DFT results

Ga2Al5P4Sb3 in R3m was studied in r²SCAN+D3(BJ) (remark: doubtful: it includes the strain energy of another functional's geometry), where its formation energy equals -0.4 eV per atom.

Within PET-OMat-S (machine-learned potential), GeSiC in Imm2 is found to have a formation energy of 0.4 eV per atom.

Within MACE-MPA-0 (machine-learned potential), Al3B2As4Sb in R3m is found to have a formation energy of 0.0 eV per atom.

Within GGA-PBEsol, Ni3Co4Ge2 in P-3m1 is found to have a formation energy of -0.1 eV per atom.

Ti3C2 in R-3c was studied in r²SCAN, where its formation energy equals -0.8 eV per atom.

Within LDA, Sc2InAlN4 in Pm (remark: doubtful: it includes the strain energy of another functional's geometry) is found to have a formation energy of -1.4 eV per atom.

Within optB88-vdW, La2Co2NiPtAs4 in C222 (remark: doubtful: it includes the strain energy of another functional's geometry) is found to have a formation energy of -0.7 eV per atom.

Within GGA-PBEsol, SnC7 in P-43m is found to have a formation energy of 1.3 eV per atom.

Within r²SCAN, Ba3OS2 in P-3m1 is found to have a formation energy of -2.5 eV per atom.

In2Al4P3Bi3 in P3m1 was studied in OFR2 (remark: doubtful: it includes the strain energy of another functional's geometry), where its formation energy equals -0.2 eV per atom.

Within MACE-MPA-0 (machine-learned potential), YbPt2Si2 in I4/mmm is found to have a formation energy of -1.0 eV per atom.

In3Al2N4As in R3m was studied in r²SCAN, where its formation energy equals -0.4 eV per atom.

Within r²SCAN, Y3AuAl3Si2 in P-62m is found to have a formation energy of -0.8 eV per atom.

Within optB86b-vdW, ordered Zr1.5Ti0.5NbN3 in C2/m is found to have a formation energy of -1.7 eV per atom.

PbGe3Se2Te2 in Cm was studied in HSE, where its formation energy equals -0.2 eV per atom.

Within GGA-PBEsol, Pd3HfSe5 in R3 is found to have a formation energy of -0.4 eV per atom.

ordered Hf0.5Zr1.5N2Se in Cm was studied in PET-OMat-S (machine-learned potential), where its formation energy equals -1.7 eV per atom.

Within LDA, Rb2AgAsF6 in Fm-3m (remark: doubtful: it includes the strain energy of another functional's geometry) is found to have a formation energy of -2.3 eV per atom.

Within MACE-MPA-0 (machine-learned potential), WCu2 in P6/mmm is found to have a formation energy of 0.3 eV per atom.

Ta3Mo5 in Fmmm was studied in GGA-PBEsol, where its formation energy equals -0.1 eV per atom.

Within PET-OMAD-S (machine-learned potential), LiHfRhPb in F-43m is found to have a formation energy of -0.5 eV per atom.

ZnPb3Te4 in P-43m was studied in GGA-PBEsol, where its formation energy equals -0.1 eV per atom.

Within HSE, EuGe2 in I4/mmm is found to have a formation energy of -0.2 eV per atom.

Y2PtNi in P4/mmm was studied in MACE-MPA-0 (machine-learned potential), where its formation energy equals -0.8 eV per atom.